Sc₃GeTe₂ (space group Fddd) / DFT (r2SCAN) / mass density 5.32 g cm⁻³ / energy above the lowest-energy combination of other phases -8 meV/atom / cohesive energy (E_coh) 4.68 eV per atom / DOS(EF) 0.43 per eV per atom
K2CdO2 (space group Pbcn) / r2SCAN+rVV10 / mass density 3.95 g cm⁻³ / energy above the lowest-energy combination of other phases -20 meV/atom / cohesive energy (E_coh) 3.11 eV per atom
CaCuBi (space group P6₃/mmc) / DFT (r2SCAN) / mass density 6.97 g cm⁻³ / energy above the lowest-energy combination of other phases 51 meV/atom / cohesive energy (E_coh) 3.33 eV per atom / DOS(EF) 0.03 per eV per atom
YHf₄N₆ (space group Cmcm) / DFT (r2SCAN) / mass density 10.79 g cm⁻³ / energy above the lowest-energy combination of other phases -57 meV/atom / cohesive energy (E_coh) 7.27 eV per atom / DOS(EF) 0.10 per eV per atom
Ag2Ga2TeS3 (space group C2) / DFT (r2SCAN) / mass density 5.10 g cm⁻³ / energy above the lowest-energy combination of other phases 25 meV/atom / cohesive energy (E_coh) 3.35 eV per atom
Co₂PdNb₄S₁₂ (space group C2/m) / r2SCAN+rVV10 / mass density 4.54 g cm⁻³ / energy above the lowest-energy combination of other phases 13 meV/atom / cohesive energy (E_coh) 5.10 eV per atom / DOS(EF) 0.05 per eV per atom
Mn₂Ga₂Sn (space group C2/m) / DFT (r2SCAN) / mass density 6.85 g cm⁻³ / energy above the lowest-energy combination of other phases 168 meV/atom / cohesive energy (E_coh) 3.09 eV per atom / DOS(EF) 0.34 per eV per atom
CaCu₃Ga₂Sb₂O₁₂ (space group Pn3̄) / DFT (r2SCAN) / mass density 6.45 g cm⁻³ / energy above the lowest-energy combination of other phases 32 meV/atom / cohesive energy (E_coh) 4.58 eV per atom
BaN2 (space group C2/c) / r2SCAN+rVV10 / mass density 5.02 g cm⁻³ / energy above the lowest-energy combination of other phases -256 meV/atom / cohesive energy (E_coh) 4.70 eV per atom / DOS(EF) 0.22 per eV per atom
CdGa₄Sb₄Se (space group R3m) / DFT (r2SCAN) / mass density 5.51 g cm⁻³ / energy above the lowest-energy combination of other phases 7 meV/atom / cohesive energy (E_coh) 2.84 eV per atom
B2 MgPd / DFT (r2SCAN) / mass density 6.91 g cm⁻³ / energy above the lowest-energy combination of other phases -78 meV/atom / cohesive energy (E_coh) 3.62 eV per atom / DOS(EF) 0.40 per eV per atom
PbIn7Ga24N32 (space group P-43m) / r2SCANh / mass density 6.58 g cm⁻³ / energy above the lowest-energy combination of other phases 102 meV/atom